| crystal | system | functional | volume per cation site [Å³] |
|---|---|---|---|
| rock salt AlN with B on 4.17% of the cation sites and Lu on 4.17% of the cation sites | stress-free, one quasi-random Al44B2Lu2N48 cell | r²SCAN+rVV10 | 17.00 |
| beryllium and zirconium co-doped zinc blende AlN, 4.17 at.% Be and 4.17 at.% Zr on the cation sublattice | fully relaxed, single Al44Be2Zr2N48 SQS | r²SCAN+rVV10 | 20.99 |